{"compound": "low quartz (SiO2)", "system": "Si-site Os, charge +2, spin 1, about C2 symmetry, nucleus: Os with 4 O at 1.77 to 1.78 Å, part of the defect and with the most spin", "method": "DD-PBE0 on HSE06 geometries", "remark": "the ground state is unsure", "spin density integrated over the atom's Voronoi cell [electrons]": 1.157}
{"compound": "pristine Nb(110)", "system": "ordered monolayer of the phosphonic acid C4H11O3P (R-PO(OH)2 → RPO3H* + ½ H2, R = butyl), molecular coverage 3.72 nm⁻², 2 per periodic cell", "method": "r2SCAN+rVV10 on rev-vdW-DF2 geometries", "remark": "not checked against measurements", "average reaction energy per adsorbate (uncoated surface and gas as reference, negative = favourable) [eV]": -3.59, "bare-substrate work function [eV]": 4.68}
{"compound": "low-density amorphous InGaZnO4 (4.75 g/cm³)", "system": "nearest metal to an H on metal at an O vacancy holding one H (charge -1; with two electrons trapped on metals)", "method": "LAK on r2SCAN geometries", "remark": "such values missed their lab check; a learned potential made the glass; some sites may ionize in a larger cell; most sites are probably less stable than at charge +1", "average absolute value of e²qQ/h (C_Q) for ⁶⁷Zn at 5 such sites occupied by zinc [MHz]": 31.7, "minimum magnitude of the ⁶⁷Zn quadrupolar coupling constant C_Q over 5 sites where that atom is Zn [MHz]": 18.7, "largest absolute ⁶⁷Zn quadrupole coupling constant C_Q among 5 sites occupied by Zn [MHz]": 52.0, "spread (1 s.d.) in the absolute value of the nuclear quadrupole coupling constant C_Q of ⁶⁷Zn among 5 sites where the atom is zinc [MHz]": 13.3}
{"compound": "the aqueous cleavage of the Ge-Si bond of GeH2(SiH3)-SiH3 (a cluster model of SiGe) by HF2⁻", "system": "no further explicit waters, etchant at 1 mol/L, direct path with no adduct", "method": "ωB97M-V/SMD//B3LYP-D4", "remark": "this method missed its lab check; the change with temperature is unreliable; with so few waters the barrier may be far off; ωB97M-V's barriers for Ge and SiGe are far above those from measured etch rates", "Gibbs free energy barrier at 80 °C (largest rise from the reactants or any preceding minimum) [kJ/mol]": 144.9, "base-10 logarithm of the per-bond Eyring rate in s⁻¹ at 80 °C and an etchant concentration of 1 mol L⁻¹": -8.6}
{"compound": "monoclinic ZrO2", "system": "O-site F paired with Zr-site Nb, charge +1, spin 1/2, on the O site with 3 Zr at a mean 2.09 Å, about C1 symmetry, nucleus: Nb with 6 O at 1.99 to 2.22 Å and 1 F at 2.23 Å, part of the defect and with the most spin", "method": "HSE", "spin density integrated over the atom's Voronoi cell [electrons]": 0.786, "s-orbital spin population in the atom's PAW sphere [electrons]": 0.005, "integrated p spin density inside the atomic PAW sphere [electrons]": 0.007, "d-orbital spin population in the atom's PAW sphere [electrons]": 0.768}
{"compound": "diffusion of the pair of substitutional Mg and a vacancy on Si sites in bulk MnP-type NiSi", "method": "GGA-PBEsol", "remark": "not checked against measurements", "E_m [eV]": 1.40}
{"compound": "OsSi", "space_group": "Pm-3m", "system": "free-standing 0.56 nm diameter [110] nanowire, 8 atoms per repeat, as Os4Si4", "method": "PBEsol on rescaled r2SCAN geometries", "Fermi-level DOS per atom [states/(eV atom)]": 0.911}
{"compound": "ZnO", "space_group": "P63mc", "system": "interstitial Cu at the threading screw (c-type) dislocation, Burgers vector [0001], line along [0001], lowest core structure found, one defect per 10.4 Å of line", "method": "HSE06 on r2SCAN geometries", "remark": "the same calculation in r2SCAN missed its lab check in Si", "defect–dislocation interaction energy, attraction counted as positive, Fermi energy 0.39 eV above the valence band edge [eV]": 3.45, "defect–dislocation interaction energy, attraction counted as positive, Fermi energy 2.42 eV above the valence band edge [eV]": 2.66}